DFT results

formula	case	theory	remark	static electronic polarizability (α$_{xx}$ + α$_{yy}$ + α$_{zz}$)/3 [Å³]
gaseous Ga(OH)(Me-amd)2	name: bis(N,N'-dimethylacetamidinato)(hydroxo)gallium	ωB97M-V without VV10//ωB97X-D3(BJ)	not checked against measurements	24.1
gaseous BMe2(dmae)	name: (2-dimethylaminoethoxy)dimethylborane	ωB97M-V without VV10//ωB97X-D3(BJ)	not checked against measurements	14.8
gaseous Nb(iPr)F4	name: tetrafluoro(isopropyl)niobium	ωB97M-V without VV10//ωB97X-D3(BJ)	not checked against measurements	12.0
gaseous SbCl3(NMe3)	name: trichloro(trimethylamine)antimony	ωB97M-V without VV10//ωB97X-D3(BJ)	not checked against measurements	20.2
gaseous PtMe2(PMe3)	name: dimethyl(trimethylphosphine)platinum	ωB97M-V without VV10//ωB97X-D3(BJ)	not checked against measurements	19.8
gaseous WO2(OtBu)2	name: bis(tert-butoxo)dioxotungsten	ωB97M-V without VV10//ωB97X-D3(BJ)	not checked against measurements	22.4
gaseous MgCp2(NH3)	name: amminebis(cyclopentadienyl)magnesium	ωB97M-V without VV10//ωB97X-D3(BJ)	not checked against measurements	20.2
gaseous Mn(CF3)(CO)5	name: pentacarbonyl(trifluoromethyl)manganese	ωB97M-V without VV10//ωB97X-D3(BJ)	not checked against measurements	17.0
gaseous PMe2(NEtMe)	name: (ethylmethylamino)dimethylphosphine	ωB97M-V without VV10//ωB97X-D3(BJ)	not checked against measurements	14.9
gaseous Ga(NH2)(NHtBu)2	name: amidobis(tert-butylamido)gallium	ωB97M-V without VV10//ωB97X-D3(BJ)	not checked against measurements	22.9
gaseous Cr(OAc)3	name: tris(acetato)chromium	ωB97M-V without VV10//ωB97X-D3(BJ)	not checked against measurements	17.5
gaseous NiH(iPr-amd)	name: (N,N'-diisopropylacetamidinato)hydridonickel	ωB97M-V without VV10//ωB97X-D3(BJ)	not checked against measurements	21.7